First-principles data

## AgLi5AlSn (space group R3m)
revTPSS results
DOS near EF (about ±0.4 eV): 0.325 states/eV per atom

## Mo2C (space group Pbcn), (001) surface, 10.4 Å film
optB88-vdW results
WF: 4.0 eV
measured: Mo2C (phase not stated): work function = 4.74 eV

## Mg3BrCl5, free-standing 2D crystal
HSE06 results
calculated band gap: 7.0 eV

## Hf3TiS8 (space group P2/m), neutral Va_S defect (site 1 of 3), relative to the pure elements, supercell of 24 atoms
r2SCAN+D3(BJ) results
formation energy E_f: 3.5 eV

## KZnP (space group P6_3/mmc), neutral Zn_i defect, -1% biaxial strain in the (0001) plane, 24-atom supercell
r2SCAN results
calculated width of the largest electronic gap close to EF: 0.735 eV
calculated energy gap between occupied and unoccupied states: 0.735 eV

## Zn5Se2Te3 (11-20) surface (space group R3m), 8.5 Å slab
WC results
CBM depth below vacuum: 3.5 eV

## zinc telluride (110) surface (space group F-43m), 10.9 Å slab
HSE06 results
calculated band gap: 2.5 eV
measured: bulk ZnTe (F-43m): band gap = 2.26 eV (298 K)

## TiNbSi4 (010) surface (space group P2_1/m), 3.6 Å slab
PBEsol results
nearest-neighbor distance averaged over all atoms: 2.442 Å
vertical distance between the film's topmost and bottommost nuclei: 2.152 Å
minimum interatomic distance: 2.356 Å

## Mg3Zn2O5 (100) surface (space group C2/m), 13.1 Å slab
PBE+D3(BJ) results
WF: 5.3 eV

## tetragonal strontium zirconate
HSE06@PBE results
calculated band gap: 5.5 eV

## scandium monosulfide, (110)-oriented film, ~11 Å thick
PBE results
WF: 3.0 eV

## beta-germanium nitride (0001) surface, 4.7 Å slab
PBE+D3 results
CBM depth below vacuum: 5.6 eV